PBEsol predicts that cubic WO₃ has a calculated energy band gap of 0.58 eV. When WO3 (monoclinic) is measured, the band gap is 2.6 eV (approximate value). PBE+D3(BJ)+SOC gives rhombohedral Ga₂CS in R3m a calculated energy band gap of 0.93 eV. HSE06 gives monoclinic InSe in C2/m (+3.6% biaxial strain in the (001) plane, other dimensions held) a calculated energy band gap of 0.86 eV. In experiments on unstrained InSe (γ (InSe-I)), the band gap is 1.27 eV (298 K). HSE06@PBE predicts that hexagonal MgZnSe₂ in P6₃mc has a calculated energy band gap of 2.49 eV.